[r2SCAN+rVV10] cubic PrH2(110) grown on orthorhombic CaBr2(010), coincidence cell 2 (remark: this method failed a lab check: work of separation): ideal work of separation = 0.382 J/m^2
[r2SCAN+rVV10] tetragonal TiAlN2(001) [rock salt (100)] grown on tetragonal Cu2CdSnS4(001) (remark: this method failed a lab check: work of separation): ideal work of separation = 1.84 J/m^2
[r2SCAN+rVV10] trigonal Ni2In3(10-10) grown on monoclinic Ta2Te3(20-1): ideal work of separation = 0.881 J/m^2, shortest interatomic distance across the interface = 2.54 Å, ΔΦ (film relative to the substrate) = -0.508 eV
[r2SCAN+rVV10] R32 Ni3Se2(10-11) on Ia-3 Gd2O3(110) (remark: this method failed a lab check: work of separation): ideal work of separation = 0.858 J/m^2
[r2SCAN+rVV10] cubic TaN(100) grown on cubic ThTe(110): ideal work of separation = 1.82 J/m^2, shortest interatomic distance across the interface = 2.27 Å, ΔΦ (film relative to the substrate) = 0.556 eV
[r2SCAN+rVV10] P-3m1 BaMg2Sb2(0001) on Pm-3m BaZrO3(110): ideal work of separation = 1.02 J/m^2, shortest interatomic distance across the interface = 1.93 Å, interfacial dipole = 0.787 eV
[r2SCAN+rVV10] cubic LaH2(111) grown on hexagonal Er(0001): ideal work of separation = 1.62 J/m^2, shortest interatomic distance across the interface = 2.23 Å, ΔΦ (film relative to the substrate) = -0.846 eV
[r2SCAN+rVV10] hexagonal Mg(0001) grown on tetragonal Ba2ZrS4(001) (remark: this method failed a lab check: work of separation): ideal work of separation = 0.671 J/m^2
[r2SCAN+rVV10] tetragonal La2O2Te(103) grown on rhombohedral NaLuS2(10-14), coincidence cell 2: ideal work of separation = 0.933 J/m^2, shortest interatomic distance across the interface = 2.09 Å, interfacial dipole = -0.268 eV
[r2SCAN+rVV10] tetragonal Mo2N(001) grown on tetragonal CdZnTe2(001) [zincblende (100)], coincidence cell 3 (remark: this method failed a lab check: work of separation): ideal work of separation = 1.58 J/m^2
[r2SCAN+rVV10] hexagonal MoP(0001) grown on monoclinic PbTi3O7(001) (remark: this method failed a lab check: work of separation): ideal work of separation = 2.23 J/m^2
[r2SCAN+rVV10] rhombohedral Bi2Te3(0001) grown on orthorhombic BaZnOS(001): ideal work of separation = 0.246 J/m^2, shortest interatomic distance across the interface = 3.36 Å, interfacial dipole = 0.305 eV
[r2SCAN+rVV10] hexagonal TaB2(10-11) grown on trigonal B2O3(01-11) (remark: this method failed a lab check: work of separation): ideal work of separation = 0.494 J/m^2
[r2SCAN+rVV10] Im-3m Nb(110) on R-3m B6P(01-12) (remark: this method failed a lab check: work of separation): ideal work of separation = 4.23 J/m^2
[r2SCAN+rVV10] F-43m SiC(110) on Fm-3m SnTe(100): ideal work of separation = 1.51 J/m^2, shortest interatomic distance across the interface = 2.30 Å, interfacial dipole = 1.08 eV
[r2SCAN+rVV10] cubic GaSb(100) grown on cubic Th3P4(100), coincidence cell 2: ideal work of separation = 1.23 J/m^2, shortest interatomic distance across the interface = 2.42 Å, interfacial dipole = 0.739 eV